Calculated properties

Compound & Space group & Theory & Formation energy from the elements [eV per atom] \\
\hline
Ni$_3$Pd$_3$Sn$_2$ & Pm & PET-OMat-S (machine-learned potential) & -0.29 \\
CSnO$_4$ & P2$_1$ & PBE & -1.19 \\
InGaSe3 & R-3 & r2SCAN & -0.56 \\
ZnSnN$_2$ & R-3m & optB88-vdW & 0.02 \\
Pb$_8$SSe$_4$Te$_3$ & Pm & rev-vdW-DF2 & -0.49 \\
ordered InP$_{0.5}$As$_{0.5}$ & Cm & PET-OMAD-S (machine-learned potential) & -0.20 \\
NbReS$_2$Se$_2$ & P-6m2 & rev-vdW-DF2 & -0.70 \\
Pb$_2$MnV$_6$O$_{18}$ & R3 & PBE+U & -2.18 \\